Calculated properties

A Ga atom (bonded to 4 O at 1.83 to 1.90 Å) in a-InGaZnO$_4$ (cooling rate 270 K/ps) (pristine, quenched model 1) was studied in r2SCAN with semicore states (remark: such values missed their lab check; a learned potential made the glass), where its nuclear quadrupole coupling constant C_Q of ⁷¹Ga equals 33.2 MHz.